Calculated properties

FeMn3Y2Si4 in P-4m2 by DFT-LDA → electronic density of states near the Fermi level (within about 0.2 eV) 0.531 states/eV per atom, spin polarization ratio near the Fermi energy -14.47 %, largest single-site spin moment (m_max) 1.795 Bohr magnetons
WTa2Ge2 in P4/mbm, -1.5% (001) biaxial strain by r2SCAN meta-GGA → electronic density of states near the Fermi level (within about 0.2 eV) 0.477 states/eV per atom, strain-induced change in total energy 8.304 meV/atom, average of the two in-plane principal stresses (tension taken as positive) -5.503 GPa
Al3Co3NbTa in P4mm by HSE06 hybrid DFT → electronic density of states near the Fermi level (within about 0.2 eV) 0.410 states/eV per atom
MgIrSrBa in R3m by DFT (PBEsol) → electronic density of states near the Fermi level (within about 0.2 eV) 0.781 states/eV per atom
Cu2NiIr3 in P4mm by BEEF-vdW → electronic density of states near the Fermi level (within about 0.2 eV) 1.045 states/eV per atom
Ni4CuCo3 in P4/mmm, fixed Co3CuAl4 cell by r2SCAN meta-GGA → electronic density of states near the Fermi level (within about 0.2 eV) 1.034 states/eV per atom, spin polarization ratio near the Fermi energy -69.40 %, largest single-site spin moment (m_max) 2.091 Bohr magnetons
PO2 in I4_1/amd by HSE06 hybrid DFT → electronic density of states near the Fermi level (within about 0.2 eV) 0.186 states/eV per atom
AlMo in Pmma by DFT (PBEsol) → electronic density of states near the Fermi level (within about 0.2 eV) 0.556 states/eV per atom, Fermi velocity averaged over the Fermi surface 5.251 10⁵ m/s
ScSbS in P4/nmm, uniaxial strain ∥ [001]: +4.5%, transverse dimensions constant by r2SCAN meta-GGA → electronic density of states near the Fermi level (within about 0.2 eV) 0.128 states/eV per atom, strain-induced change in total energy 17.95 meV/atom, uniaxial stress σ (positive in tension) 5.409 GPa
GaFeY in P4/nmm by DFT (PBEsol) → electronic density of states near the Fermi level (within about 0.2 eV) 0.806 states/eV per atom
WVB4 in Pmmm, uniaxial strain ∥ [100]: +2%, transverse dimensions constant by HSE06 hybrid DFT → electronic density of states near the Fermi level (within about 0.2 eV) 0.309 states/eV per atom, strain-induced change in total energy 6.829 meV/atom, uniaxial stress σ (positive in tension) 12.93 GPa
B2 GaCo, at 15 GPa by WC → electronic density of states near the Fermi level (within about 0.2 eV) 0.646 states/eV per atom, Fermi velocity averaged over the Fermi surface 2.770 10⁵ m/s